DFT results

triclinic La₃AuO₆ (space group #2), NSP calculation / DFT-r2SCAN / density: 6.90 g/cm³ / cohesive energy: 6.12 eV/atom
monoclinic Ni₃MoO₆ (space group #12) / r2SCAN+U (remark: the magnetic order is undecided) / largest atomic moment: 1.71 μB / magnetisation: 0.11 T / lead of parallel spins over the best other order: -60 meV per magnetic atom